## La3O8 in P-62m
DFT-PBEsol results
volume: 17.6 Å³/atom

## Cr3Te4 in R-3
DFT-r2SCAN results
calculated band gap: 0.00 eV